First-principles data

formula & system & functional & remark & Cl vibrational frequency (frozen host, lowest of three modes) [1/cm] & second-highest of the three vibrational frequencies of Cl in the frozen host [1/cm] & highest of the three Cl vibrational frequencies with host atoms fixed [1/cm] \\
\hline
single Cl atom inserted into amorphous Ru$_{80}$P$_{20}$ & in one cell, at the most stable site, with nearby atoms Ru 2.31, Ru 2.34, Ru 2.38, Ru 2.47, Ru 2.56, Ru 2.79 Å away & DFT (r2SCAN) & a most stable site has a host atom moved to another place, and a lower one may have been missed; a learned potential made the glass & 195 & 261 & 306 \\